Calculated properties

[HSE06 on r²SCAN geometries] amorphous phase of InGaZnO4 (270 K/ps quench), In atom (bonded to 6 O; 3.90 Å from the defect) at an O vacancy holding one H (charge -1; as H on metal; the missing O was bonded to 1 In, 1 Ga and 2 Zn; nearest metals Ga at 1.7 Å, Zn at 1.9 Å, In at 2.1 Å, Zn at 2.2 Å and Zn at 3.4 Å) (remark: such values missed their lab check, which had only other elements; a learned potential made the glass; metals trap two of the electrons, and in HSE06 such forms are almost never as stable as charge +1): quadrupole coupling C_Q of ¹¹⁵In = -157 MHz
[ωB97M-V/SMD//B3LYP-D4] the aqueous cleavage of the Ge-Ge bond of GeH(GeH3)2-GeH3 (a cluster model of germanium) by HF with H3O⁺, 3 further explicit waters, etchant at 1 mol/L, its parts already together, dissociative path (remark: this method missed its lab check; a structure keeps a stray imaginary mode): Gibbs energy of the reactant complex relative to the separated reactants (25 °C) = 29.2 kJ/mol
[transition-state theory on RPBE with r²SCAN+rVV10's prefactor] single Cr adatom at a close-packed step of W(110) (remark: the same calculation in r2SCAN+rVV10 missed its lab check on barriers; functionals disagree on its spin): rate per path of descending the step by a hop (25 °C) = 0.18 s⁻¹, rate per path of descending the step by a hop (100 °C) = 82 s⁻¹, rate per path of descending the step by a hop (250 °C) = 88000 s⁻¹, rate per path of descending the step by a hop (400 °C) = 4.2e+06 s⁻¹
[r²SCAN-D4/SMD//B3LYP-D4] Si-N bond breaking by H2O (aqueous, Si3N4 cluster model SiF3-NHSi(NH2)3), associative mechanism, in pure water, 3 extra water molecules treated explicitly (remark: this method missed its lab check; the vibrations don't confirm a saddle): Gibbs energy of the first transition state relative to the separated reactants (Si-O forms, 25 °C) = 18.0 kJ/mol
[GGA-PBEsol] Ta diffusion along the coincidence interface of Ru(0001) with Ta-terminated WC-type TaN(0001), periodic interface cell with 16:13 surface cells, 13.9° between the lattices, TaN strain 2.2% × 2.2% (remark: the same calculation in r2SCAN missed its lab check; an idealized interface; metastable, as the host can rebuild around the defect): segregation energy from its most stable site in bulk Ru (negative if bound) = -0.21 eV
[rev-vdW-DF2] Pd substituting for one Si atom 2.7 Å below the Si-terminated (10-11) surface of MoSi2 in its hexagonal form: height of Pd above the clean surface's top atoms = -2.59 Å, displacement of Pd from the lattice site = 0.16 Å, distance from Pd to the nearest Si = 2.54 Å, distance from Pd to the nearest Mo = 2.63 Å, Bader charge of Pd = -0.71 e, largest displacement of a host atom = 0.24 Å
[PBEsol on HSE06 geometries] aluminum nitride (AlN), iridium substituting for aluminum (Ir(Al)), charge -2, spin 1, about C3v symmetry, nucleus: N with 3 Al at 1.82 to 1.83 Å and 1 Ir at 2.25 Å, 2.25 Å from the atom with the most spin, mean of 3 alike: isotropic ¹⁴N hyperfine coupling a = 7.09 MHz, axial ¹⁴N hyperfine coupling b (A∥ = a + 2b) = 2.25 MHz, quadrupole coupling eQVzz/h of ¹⁴N = 1.47 MHz, net spin on the atom (in its Voronoi cell) = 0.106 electrons
[optB88-vdW//rev-vdW-DF2] the reaction H2O2* → OOH* + H* on Rh(111) precovered with 2.5 Me-amd per nm², 1.57 nm² cell, Me-amd: N,N'-dimethylacetamidinate (remark: the same calculation in rev-vdW-DF2 missed its lab check on clean surfaces' barriers; any barrier to entering the layer is left out; a reactant or product has no intact minimum): energy of the transition state relative to the gas-phase reactant = -0.41 eV
[HSE06] monoclinic gallium(III) oxide, defect pair of sulfur substituting for oxygen and zinc substituting for gallium (S(O)–Zn(Ga)), charge 0, spin 1/2, on the Ga site with 4 O at a mean 1.84 Å and the O site with 3 Ga at a mean 1.91 Å, about Cs symmetry, nucleus: Ga with 4 O at 1.83 to 1.88 Å, 3.21 Å from the atom with the most spin, mean of 2 alike (remark: this charge is never the stable one; the isotropic part lacks core polarization): principal ⁶⁹Ga hyperfine value (smallest in size) = -12.6 MHz, principal ⁶⁹Ga hyperfine value (middle in size) = -13.4 MHz, principal ⁶⁹Ga hyperfine value (largest in size) = -13.6 MHz
[DD-PBE0 on HSE06 geometries] baddeleyite (zirconium dioxide), defect pair of chlorine substituting for oxygen and the oxygen vacancy (Cl(O)–V(O)), charge +2, spin 1/2, on the O site with 3 Zr at a mean 2.09 Å and the O site with 3 Zr at a mean 2.09 Å, about C1 symmetry, nucleus: Zr with 6 O at 2.03 to 2.28 Å, 3.48 Å from the atom with the most spin (remark: hardly checked against measurements for such a metal; the orbital term is left out, and may be large; the isotropic part lacks core polarization): axial ⁹¹Zr hyperfine coupling b (A∥ = a + 2b) = -11.0 MHz
[harmonic transition-state theory on r²SCAN+rVV10//rev-vdW-DF2] the reaction Ni(dmap)2* → Ni(CH3N(CH3)CH2C(CH3)O)(dmap)* + H* on Al/Ni-terminated NiAl(110) precovered with 1.8 CH3CH(CH2)CH3 per nm², 1.64 nm² cell, dmap: 1-dimethylamino-2-propoxide (remark: the same calculation in rev-vdW-DF2 missed its lab check on clean surfaces' barriers; the barrier may be far too high, as the path may not begin at the reactant's lowest pose; any barrier to entering the layer is left out; may be too fast, as any rise to the separated fragments isn't counted): log10 of the reaction probability per collision from the gas (300 °C, if the layer doesn't block it) = 0.0
[ωB97M-V/C-PCM//B3LYP-D4] aqueous Si-O scission with H3PO4 as the etching species (SiF3-OSiH3 cluster for SiO2), 2 extra explicit H2O, [etchant] = 1 M, associative pathway (remark: this method missed its lab check): Gibbs energy of the reactant complex relative to the separated reactants (25 °C) = 29.2 kJ/mol, Gibbs energy of the first intermediate relative to the separated reactants (adduct, 25 °C) = 14.4 kJ/mol, Gibbs energy of the second transition state relative to the separated reactants (Si-O forms, 25 °C) = 41.5 kJ/mol, Gibbs energy of the second intermediate relative to the separated reactants (adduct, 25 °C) = 23.2 kJ/mol, Gibbs energy of the third intermediate relative to the separated reactants (adduct, 25 °C) = 26.2 kJ/mol, Gibbs energy of the fourth transition state relative to the separated reactants (H transfer, 25 °C) = 44.0 kJ/mol
[HSE06 on r²SCAN+rVV10 geometries] an SnS-type monolayer of Si2SSe (Si and S above, Si and Se below), relaxed from a polar start (remark: not checked against measurements; another form is lower than the polar one): in-plane 2D polarization = 620 pC/m, electrostatic potential step (vacuum above minus below) = -0.022 V, effective charge of a metal atom over its polar displacement = 4.0 e
[HSE06] Pb2ZrTiO6 in R3m, Li on Zr's site (remark: a lower state may be missing; a further charge may be stable): highest stable charge = 3 e
[PBEsol on HSE06 geometries] monoclinic HfO2 in P21/c, C on O's site next to Nb on Hf's site, charge -2, spin 1/2, on the O site with 4 Hf at a mean 2.20 Å, about C1 symmetry, nucleus: Nb with 1 C at 1.99 Å and 6 O at 2.10 to 2.36 Å, part of the defect and with the most spin (remark: transition-metal guests' couplings missed their lab check; much of the isotropic part may be the PAW potential's error; the PAW potential put a test molecule's isotropic part far off; the orbital term is left out, and may be large): isotropic ⁹³Nb hyperfine coupling a = -164 MHz
[RPBE-D3(0) on r²SCAN+rVV10 geometries] one S atom on free-standing graphene with a six-atom hole (one ring) whose 6 rim atoms each carry one H (remark: barely checked against measurements; a lower state that displaces an atom of the sheet isn't counted): binding energy (at its deepest site, against the free atom, positive if bound) = 1.51 eV, energy relative to an adatom on the pristine sheet (at its deepest site) = -0.90 eV
[LAK on r²SCAN geometries] a-Ga-Zn-O (cation ratio Ga:Zn = 1:1), O atom (bonded to 1 Ga and 3 Zn; 3.60 Å from the defect) at an O vacancy holding two H (charge +2; as one H on metal and a hydroxyl; the missing O was bonded to 2 Ga and 1 Zn; nearest metals Zn at 1.7 Å, Ga at 1.8 Å, Ga at 3.0 Å, Ga at 3.1 Å and Ga at 3.6 Å) (remark: such values missed their lab check; a learned potential made the glass; includes a lasting rearrangement of the glass): quadrupole coupling C_Q of ¹⁷O = -3.24 MHz
[RPBE] Mo at the coincidence interface of Ir(111) with Ti-terminated TiN(111), one solute atom per 1.02 nm², matched at 16:13 surface cells, rotated by 13.9°, TiN strained by 0.8% and 0.8% (remark: the same calculation in r2SCAN missed its lab check; an idealized interface, with no sites tried inside the TiN; the conductor would break within itself first): Rice-Wang change in the work of separation per solute atom (negative if embrittling) (solute on the Ir fracture surface) = -0.42 eV
[ωB97M-V/SMD//B3LYP-D4 with no outer waters] aqueous [Mg(HSO4)(H2O)5]⁺, octahedral, singlet, ligand bound by 1 sulfuryl O, protonated at sulfuryl O; ligand, in any protonation state: sulfate: HOMO energy = -10.821 eV, LUMO energy (may be a diffuse state) = 0.381 eV, continuum solvation energy = -498.4 kJ/mol, dipole moment (about the center of mass) = 27.14 D
[binary-encounter-Bethe (BEB) theory on G0W0 levels//ωB97X-D3(BJ)] gaseous SiPhCl3, name: trichloro(phenyl)silane (remark: this method missed its lab check): peak total electron-impact ionization cross section = 26.3 Å²
[PBEsol on rescaled r²SCAN geometries] Ta in P42/mnm, B trapped at a vacancy, the lowest of the inequivalent Ta sites, B next to 10 Ta, including the vacancy's formation, B taken from α-rhombohedral B (remark: not checked against measurements): solution energy (without zero-point energy) = 0.86 eV
[rev-vdW-DF2//r²SCAN+rVV10] initially bare tetragonal SrTiO3(001), TiO2-ended, after adsorbing 0.8 HCl per nm², reaction HCl(g) → HCl(surface, split or whole), 1.21 nm² cell (remark: not checked against measurements): mean reaction energy (from zero up to this coverage) = -1.73 eV
[r²SCAN] RuAl in Pm-3m, Zr on Al's site: Bader charge of Zr = 1.59 e, magnetic moment of Zr = 0 μB, relaxation volume = 8.7 Å³, shortest Zr-Ru distance = 2.66 Å, shortest Zr-Al distance = 3.00 Å
[r²SCAN with HSE06 band edges] cubic La2O3 in Ia-3, interstitial Ar, in the growth that favours it most, with chemical potentials relative to the elements of 0 eV for Ar (remark: a lower state may be missing; the guest may have taken a host atom's site; not checked against measurements): formation energy with Fermi level at valence band top (charge +2) = 2.17 eV
[CCSD(T)//ωB97X-D3(BJ)] protonolysis reaction Ta(CH3)3Cl2(g) + HCl(g) → Ta(CH3)2Cl3(g) + CH4(g) (remark: the same calculation in ωB97M-V missed its lab check on transition metals' reaction enthalpies): reaction enthalpy at 298 K = -154.6 kJ/mol
[r²SCAN] Eu-doped polar orthorhombic ZrO2 (Pca2₁) with Eu on 6.25% of cation sites and charge-compensating vacancies on 1.56% of O sites, no applied stress, one quasirandom Zr30Eu2O63 supercell, single-domain homogeneous reversal, Pbcm-mediated, O crossing from one side of the cation planes to the other (remark: not checked against measurements): switching barrier = 156.2 meV per formula unit, energy of the reversed state relative to the start, with the dopants left in place = 17.4 meV per formula unit, spontaneous polarization (half the charge switched along c) = 68.8 μC/cm²
[r²SCAN+rVV10] β-Si3N4(0001) with 6.0 NH2 and 6.0 NH per nm², band of the symmetric N-H stretch of NH2 bonded to Hf (2 modes per cell) at the reacting site after the step N-Hf(NH2)(NEtMe)2* + NH3 → N-Hf(NH2)2(NEtMe)* + HNEtMe (earlier: Hf(NEtMe)4 binds at N-H and loses NEtMe as HNEtMe, then NH3 replaces the grafted group's NEtMe with NH2, releasing HNEtMe), 1.5 nm² cell (remark: not checked against measurements; the product may have lower forms): infrared intensity (per cell, field normal to the surface) = 3.0 km/mol
[ωB97M-V/SMD//B3LYP-D4] second transition state in the aqueous oxidation of the Si-Ge bond of SiH(GeH3)(OH)-GeH3 (a cluster model of SiGe) by H2O2 with NH3, 3 further explicit waters, etchant at 1 mol/L, its parts already together, multistep oxidation; at this point: Ge-O forms, Si-Ge breaks, O-O breaks and H transfer: Si-Ge Wiberg bond order (bond to the leaving group) = 0.63, intrinsic atomic orbital charge on the central Si = 0.98 e, intrinsic atomic orbital charge on the leaving Ge = 0.08 e
[r²SCAN + T-matrix and Boltzmann transport] germanium (Ge), substitutional iodine impurity (I(Ge)), q = +1, without phonon-carrier scattering (remark: this method missed its lab check on dopants that give free carriers; rough, as its electronic state depends on the k-points; sensitive to a small gap between the defect's levels): lattice thermal conductivity at 300 K (1e17 defects/cm³) = 60.2 W/(m K), lattice thermal conductivity at 300 K (1e18 defects/cm³) = 58.3 W/(m K), lattice thermal conductivity at 300 K (1e19 defects/cm³) = 48.4 W/(m K), lattice thermal conductivity at 300 K (1e20 defects/cm³) = 26.4 W/(m K)
[LDA + Landauer transport] Ru at the Σ7 (321)[-111] symmetric tilt grain boundary in fcc Cu, substituting for Cu, 1.05 solute atoms per nm² (remark: the same calculation in r2SCAN missed its lab check on pure metals' clean boundaries; what a magnetic solute adds depends strongly on the functional; the functionals differ on the solute's moment; may not be converged; its magnetic state is unsure): specific resistance of one spin channel alone (spin up) = 0.648 fΩ m², specific resistance of one spin channel alone (spin down) = 0.648 fΩ m²
[r²SCAN+rVV10] SiO2(101) (α-cristobalite, 4.9 single silanols/nm²), band of the antisymmetric C-H stretch of CH2 bonded to two C (one mode per cell) at the reacting site before the step O-Ru(EtCp)* + N2H4 → O-Ru(NHNH2)* + EtCpH (earlier: Ru(EtCp)(dmpd) binds at O-H and loses dmpd as Hdmpd; dmpd = 2,4-dimethylpentadienyl), 1.6 nm² supercell (remark: not checked against measurements): infrared intensity (per cell, field normal to the surface) = 3.9 km/mol
[HSE06] ordered Hf0.5Zr0.5O2 in Pc, defect pair of lanthanum substituting for hafnium and tungsten substituting for hafnium (La(Hf)–W(Hf)), atomically ordered alloy, global-minimum geometry for each charge state q (remark: the supercell may bias an open shell's anisotropy; not checked against measurements): lowest principal value of the elastic dipole (positive if it expands the crystal) (charge 0) = 9.8 eV, middle principal value of the elastic dipole (positive if it expands the crystal) (charge 0) = 13.1 eV, highest principal value of the elastic dipole (positive if it expands the crystal) (charge 0) = 17.3 eV